First-principles data

With PBE0-D3(BJ) on r²SCAN+rVV10 geometries, we obtain for one HF molecule in amorphous Si40O40N18C10H14 cell representing SiOCN with 11 at.% H (at one cell's lowest site, centred 1.89 Å from the nearest atom of the undisturbed glass, closest contact H to O 1.56 Å) (remark: not checked against measurements; the glass is a bond-switching model; for the intact gas, which may also react with the glass) an incorporation energy relative to the isolated gas species (negative if bound) of -0.68 eV. With r²SCAN on r²SCAN+rVV10 geometries, we obtain for a C atom (bonded to 3 H and Pt; C-Pt 2.03 Å; one of 2 alike) of intact adsorbed Pt(MeCp)Me3 on bare Si(100), with buckled dimers (p(2×2)) (coverage 0.85 per nm²) (remark: partly dissociated, with a bond stretched by over 18%; at best metastable, as a reacted form is lower; less sure, as electrons probably drifted into a level that the hole pulls down) a C Bader charge (core-hole state, incl. hole charge) of -1.03 e and a Bader electrons gained by the adsorbate upon core-hole creation (overestimates the charge transfer) of 0.22. With r²SCAN+rVV10, we obtain for a freestanding (001)-oriented HfO2 thin film 4 cation layers thick, cut from the ferroelectric orthorhombic Pca2_1 phase (polar axis c, in-plane lattice relaxed, with areas as cut, bare, faces named by its polarization as cut) (remark: not checked against measurements; the film left that phase as it relaxed, and what it became depends on the search) an average metal–oxygen bond distance for O bonded to 2 cations at the negatively poled surface of 1.97 Å, a mean net atomic charge from Bader analysis for oxygen bonded to 2 cations on the face at the negative end of the polarisation of -1.23 e, an average metal–oxygen bond distance for O bonded to 4 cations at the negatively poled surface of 2.22 Å and a mean net atomic charge from Bader analysis for oxygen bonded to 4 cations on the face at the negative end of the polarisation of -1.35 e. Calculations on the etch step (*NH)(*O)2SiF + HF(g) → (*NH)(*O)SiF2 + *OH (HF breaking the Si-O back bond; NH in place of one of the site's O neighbours) on α-cristobalite SiO2(101) with 4.9 single silanols per nm² (1.63 nm² cell) with r²SCAN+rVV10 (remark: this method missed its lab check on barriers) yield an E_a (from the adsorbed state) of 1.50 eV, an energy of the transition state with respect to the infinitely separated reactants of 0.80 eV and an activation energy of the reverse reaction of 0.48 eV. With B2GP-PLYP-D3(BJ)//ωB97X-D3(BJ), we obtain for the gas-phase ion-pair formation e⁻ + GeCl3(NCO) → GeCl3⁺ + NCO⁻ + e⁻ (remark: not checked against measurements) a thermodynamic threshold energy at 0 K of 8.90 eV. Calculations on a Fe-on-Ti substitution (Fe_Ti) in rutile TiO2 (charge +1, spin 3/2, about C2v symmetry, nucleus: Fe with 6 O at 1.77 to 2.04 Å, part of the defect and with the most spin) with DFT-HSE06 (remark: transition-metal guests' couplings missed their lab check; this charge is never the stable one; the ground state is unsure; the orbital term is left out, and may be large) yield a ⁵⁷Fe hyperfine principal value of smallest magnitude of -13.5 MHz, a ⁵⁷Fe hyperfine principal value of intermediate magnitude of -14.4 MHz, a ⁵⁷Fe HFC tensor eigenvalue of greatest magnitude of -15.8 MHz and a core contribution to A_iso(⁵⁷Fe) of -32.3 MHz. With PBEsol + Kubo-Greenwood, we obtain for randomly placed interstitial H atoms in TiSi2 [Fddd] (11.9 per 100 lattice sites, atoms at rest, averaged over directions) (remark: not checked against measurements; the extrapolation to zero broadening is over 20% unsure) a residual electrical resistivity of 17.2 uOhm cm and a ratio of residual resistivity ρ_0 to defect content of 1.4 μΩ cm per % of sites. Calculations on the gas-phase dissociation tBuNHNH2 → tBu + N2H3 (parent molecule: tert-butylhydrazine) with CCSD(T)//ωB97X-D3(BJ) (remark: not checked against measurements) yield a bond dissociation energy (BDE) at 0 K of 2.82 eV. Calculations on an α-PbO2-type (TiO2)_16 cell with 1 × Ba_Ti and 1 × V_O (lowest arrangement found, stress-free, space group P1) with r²SCAN+rVV10 (remark: not checked against measurements; the α-PbO2-type cell is partly reconstructed; the α-PbO2-type cell's phonons weren't tested) yield a shortest lattice parameter of 4.588 Å, a median of the lattice constants a, b and c of 4.994 Å, a longest lattice parameter of 5.505 Å, a V/Z of 31.53 Å^3 and a maximum displacement d_max from ideal sites of 1.23 Å. With LAK on r²SCAN geometries, we obtain for a Zn atom (bonded to 4 O; 3.04 Å from the defect) at interstitial H (charge -1; as H on metal; nearest metals Zn at 1.7 Å, In at 2.0 Å, Zn at 3.0 Å, In at 3.0 Å and Zn at 3.5 Å) in amorphous In-Ga-Zn oxide (In:Ga:Zn = 2:1:3) (remark: such values missed their lab check; a learned potential made the glass; usually not the lowest form at this charge) a QCC C_Q for Zn-67 of -33.7 MHz. With r²SCAN+rVV10, we obtain for Hf-substituted anatase TiO2 (1 Hf on Ti sites per 8 formula units) ((101) film at +2% biaxial strain, space group P1) (remark: not checked against measurements) a normalized projection of the VBM onto O atoms of 0.96 and a titanium character of the conduction-band-edge states of 0.97. With rev-vdW-DF2, we obtain for Rh_4 cluster on the clean α-Al2O3(0001) surface (unreacted with the surface) (remark: the same calculation in r2SCAN+rVV10 missed its lab check; the flat form isn't level) an energy of the heaped or upright form less the flat-lying form of 0.51 eV. With optB88-vdW//rev-vdW-DF2, we obtain for the elementary step SiHF* + * → SiF* + H* on TaSi2(10-12) with Si termination (remark: the same calculation in rev-vdW-DF2 missed its lab check; the surface itself rearranges) a transition-state energy relative to the adsorbed reactant of 0.22 eV. Calculations on BaZnPb [P6_3/mmc, No. 194] (r2SCAN structure) with DFT-r2SCAN yield a ballistic conductance per unit area across the (0001) plane of 0.0367 ×10¹⁵ S/m², a ballistic conductance per unit area across the (10-10) plane of 0.0679 ×10¹⁵ S/m², a ballistic conductance per unit area across the (11-20) plane of 0.0687 ×10¹⁵ S/m² and a ballistic conductance per unit area across the (10-11) plane of 0.0649 ×10¹⁵ S/m². Calculations on BaZnSn [P63/mmc] (r2SCAN structure) with DFT-HSE06 yield a ballistic conductance per unit area across the (0001) plane of 0.0339 ×10¹⁵ S/m², a ballistic conductance per unit area across the (10-10) plane of 0.0603 ×10¹⁵ S/m², a ballistic conductance per unit area across the (11-20) plane of 0.0607 ×10¹⁵ S/m² and a ballistic conductance per unit area across the (10-11) plane of 0.0577 ×10¹⁵ S/m². Calculations on the aqueous oxidation of the Si-P bond of SiH2(OH)-PH2 (a cluster model of phosphorus-doped silicon) by peracetic acid (3 further explicit waters, etchant at 1 mol/L, multistep oxidation) with ωB97M-V/C-PCM//B3LYP-D4 (remark: this method missed its lab check) yield a Gibbs free energy of the reactant complex relative to the separated reactants at 25 °C of 27.6 kJ/mol, a Gibbs energy of the first transition state relative to the separated reactants (P-O forms and O-O breaks, 25 °C) of 92.1 kJ/mol, a Gibbs energy of the first intermediate relative to the separated reactants (with the bond whole after the oxidant has split, 25 °C) of -280.4 kJ/mol, a ΔG(separated reactants → transition state 2) for forming the Si–O bond at 25 °C of -263.9 kJ/mol, a Gibbs energy of the second intermediate relative to the separated reactants (adduct after the oxidant has split, 25 °C) of -335.1 kJ/mol and a Gibbs energy of the third intermediate relative to the separated reactants (with the bond whole after the oxidant has split, 25 °C) of -296.4 kJ/mol. Calculations on amorphous gallium zinc oxide (1:5 Ga:Zn) with one O replaced by N (mean over sites) with DFT-r2SCAN (remark: a learned potential made the glass; not checked against measurements, and a related check on crystals missed) yield a reaction energy for filling the oxygen vacancy with ½N2 (charge state 0 → -1, Fermi level at the CBM, negative if favorable) of 0.34 eV and a reaction energy for filling the oxygen vacancy with ½N2 (charge state +2 → -1, Fermi level at the CBM, negative if favorable) of -0.02 eV. With RPBE//r²SCAN+rVV10, we obtain for the reaction HfBr2* + F* + SiBr4(g) → HfBr3* + SiFBr3(g) at a top Hf atom (originally bonded to 6 F) on HfF4(100) surface (1.52 nm² cell) (remark: not checked against measurements; a state may be metastable) a ΔE_uptake of the ligand of 0.47 eV. Calculations on the reaction WCl5 → WCl4* + Cl* at a full inhibitor layer of aniline (bound by aniline → C6H6N* + ½ H2; 2.0 per nm²), less one molecule per cell, on bare W(110) (1.48 nm² cell, gas at 10 Pa) with transition-state theory on rev-vdW-DF2//r²SCAN+rVV10 (remark: not checked against measurements; the product can fall back, so it assumes a further step that takes 1 s; with estimated vibrations) yield a base-10 logarithm of the per-site net rate in s⁻¹ at 250 °C, assuming no competing reactions of 0.8, a base-10 logarithm of the per-site net rate in s⁻¹ at 400 °C, assuming no competing reactions of 0.6 and a base-10 logarithm of the per-site net rate in s⁻¹ at 550 °C, assuming no competing reactions of 0.5. Calculations on a Ga atom (bonded to 4 O; to 5 O without the defect; 2.37 Å from the defect) at an O vacancy holding two H (charge +2; as one H on metal and a hydroxyl; the missing O was bonded to 2 In, 1 Ga and 1 Zn; nearest metals In at 1.6 Å, Ga at 2.4 Å, In at 2.5 Å, Zn at 2.8 Å and In at 3.7 Å) in amorphous phase of In-Ga-Zn-O with 4:1:1 cation stoichiometry with DFT-r2SCAN (remark: such values missed their lab check; a learned potential made the glass) yield a C_Q(⁷¹Ga) of -10.9 MHz and a quadrupole asymmetry parameter η of 0.11. Calculations on the etch step *TaCl3 + *Cl → TaCl4(g) (the Ta is an adatom, and takes Cl from the terrace) on Ta(110) with 4.9 Cl per nm² on its terrace (1.23 nm² cell) with rev-vdW-DF2//r²SCAN+rVV10 (remark: not checked against measurements; a higher saddle may lie on the way; the open-shell product is less sure) yield an overall barrier including desorption (largest rise from any state to a later one) of 4.35 eV. Calculations on SiCl4 adsorbed on bare Nb(110) (coverage 0.81 per nm², reacted: split into SiCl (on Nb) and 3 × Cl (on Nb), 3 Si-Cl bonds opened) with vdW-DF2 (remark: the same calculation in r2SCAN+rVV10 missed its lab check; other products may be lower) yield an energy change on reactive adsorption of the gas-phase molecule (negative if exothermic) of -5.62 eV. With transition-state theory on rev-vdW-DF2//r²SCAN+rVV10, we obtain for the reaction N-WF5* + NH3 → N-WF4(NH2)* + HF (co-reactant's ligand exchange; following N-H* + WF6 → N-WF5* + HF; the grafted W is bonded to one N of the surface; one surface proton has also moved) on β-Si3N4(0001) with 6.0 NH2 and 6.0 NH per nm² (1.50 nm² cell) (remark: r2SCAN+rVV10 missed its lab check on barriers; the products lie above the transition state) a log10 k (s⁻¹) for barrier crossing from the adsorbed state, 300 °C of 4.1 and a log10 k (s⁻¹) for barrier crossing from the adsorbed state, 400 °C of 5.0. Calculations on the 90° Shockley partial in CdTe [F-43m, No. 216] (Burgers vector 1/6⟨112⟩, line along ⟨110⟩, glide plane (111), core structure: glide set, unreconstructed, dipole array with cores 22 Å apart) with DFT-r2SCAN (remark: not checked against measurements; the cell has little or no gap, so it may not be converged) yield a smallest bond angle in the cadmium-core dislocation structure of 89 degrees and a maximum bond angle at the Cd core of 122 degrees. Calculations on the [1-100](22-41) symmetric tilt GB (tilt axis, then GB plane) in hcp Re with PBEsol + Landauer transport (remark: the same calculation in r2SCAN missed its lab check; a lower structure may exist) yield a specific resistance of 0.895 fΩ m², a mean probability of electron backscattering at the interface of 50.9 % and a Landauer conductance per unit cross-sectional area of 0.5690 ×10¹⁵ S/m². With B2GP-PLYP-D3(BJ)//ωB97X-D3(BJ), we obtain for the gas-phase dissociation Ir(C5Me5)(cod) → Ir(cod) + C5Me5 (cod: 1,5-cyclooctadiene) (remark: not checked against measurements) a bond dissociation energy (BDE) at 0 K of 5.46 eV. With CCSD(T)//ωB97X-D3(BJ), we obtain for the gas-phase dissociative ionization e⁻ + MoMeF4 → MoMeF3 + F⁺ + 2 e⁻ (remark: not checked against measurements) a thermodynamic threshold energy at 0 K of 21.43 eV. Calculations on aqueous [LaF4(H2O)3]⁻ (distorted pentagonal bipyramidal, singlet) with B3LYP-D4/C-PCM with no outer waters yield a maximum harmonic vibrational wavenumber of 3818 cm⁻¹. Calculations on the reaction CH2CHCH* → CH2CCH* + H* on Al/Rh-terminated RhAl(110) with harmonic transition-state theory on r²SCAN+rVV10//rev-vdW-DF2 (remark: the same calculation in rev-vdW-DF2 missed its lab check on barriers) yield a decadic logarithm of the forward rate coefficient in s⁻¹ at 200 °C of 5.4, a decadic logarithm of the forward rate coefficient in s⁻¹ at 300 °C of 6.7, a decadic logarithm of the forward rate coefficient in s⁻¹ at 400 °C of 7.6 and a log10 of the reverse reaction rate per site in s⁻¹ at unit coverages and 300 °C of 1.0. With optB88-vdW//rev-vdW-DF2, we obtain for the dissociation of adsorbed CH3CH2CH2CH2 into adsorbed CH3CH2CHCH2 and H on Ru(10-11) (remark: the same calculation in rev-vdW-DF2 missed its lab check) a transition-state energy relative to the adsorbed reactant of 0.22 eV. With r²SCAN + Landauer transport, we obtain for the Σ33 (441)[1-10] symmetric tilt grain boundary in bcc Mo (remark: this method missed its lab check; may not be converged) a specific resistance of 0.827 fΩ m², a mean probability of electron backscattering at the interface of 49.3 % and a Landauer conductance per unit cross-sectional area of 0.5964 ×10¹⁵ S/m². With HSE06 on r²SCAN geometries, we obtain for an extra Zn atom in amorphous Si4O5N2 (charge 0, mean over cells' lowest sites) (remark: not checked against measurements; a learned potential made the glass) an E_sol (ref. free Zn atom) of -0.61 eV.